Compound  Space group  Case  Theory  Remark  Result
Al8AsP3Sb4  C2  -  SevenNet-0 (machine-learned potential)  -  polycrystalline longitudinal elastic wave velocity vl 5.364 km s⁻¹; transverse sound velocity vt of the polycrystalline aggregate 2.697 km s⁻¹; elastic-constant Debye temperature TD 307.3 K
tetragonal Ta5Fe  P4/mmm  -  DFT-PBEsol  -  transverse sound velocity vt of the polycrystalline aggregate 2.080 km s⁻¹; elastic-constant Debye temperature TD 274.1 K
Sc6RuSe2  P-62m  -  DFT-r2SCAN  -  electronic DOS in a window of about ±0.4 eV centered on the Fermi energy 0.899 states/eV per atom
Ag3Cu2  P4mm  (110) surface, 4.0 Å film  r2SCAN+D3(BJ)+SOC  doubtful: it includes the strain energy of another functional's geometry  specific surface energy 1.53 J m⁻²
tetragonal MnFeCo2Ni4  P4/mmm  -  DFT-r2SCAN  -  electronic DOS in a window of about ±0.4 eV centered on the Fermi energy 0.638 states/eV per atom; spin polarisation of the electronic states near the Fermi level -54.29 %; largest local magnetic moment (spin contribution) 3.561 μB
rhombohedral BaIr2PdGa4  R-3m  (11-20) surface plane, film 4.3 angstroms in thickness  SevenNet-l3i5 (machine-learned potential)  -  specific surface energy 0.65 J m⁻²
tetragonal Ti3CoPd2  P4/mmm  neutral vacancy on the Pd sublattice, 24-atom host supercell, chemical potentials taken from the elemental phases  MACE-MPA-0 (machine-learned potential)  -  energy of formation 2.39 eV
orthorhombic Ni2Co3Cu3Al8  Amm2  -  MACE-MPA-0 (machine-learned potential)  -  average volume per atom 12.2 Å³/atom
tetragonal LaNi4Si2  I4/mcm  (101) surface plane, film 10.3 angstroms in thickness  DFT (LDA)  -  electronic DOS in a window of about ±0.2 eV centered on the Fermi energy 0.710 states/eV per atom
Ni5Ga6  Immm  -  GAM  -  electronic DOS in a window of about ±0.4 eV centered on the Fermi energy 0.416 states/eV per atom
monoclinic WMo3P6As2  Cm  neutral As on the Mo site (site 3 of 3), 36-atom host supercell, chemical potentials taken from the elemental phases  DFT-PBEsol  -  energy of formation 4.03 eV
CoGe2  C2/m  (100) surface, 14.4 Å film  HISS  -  electron work function 4.71 eV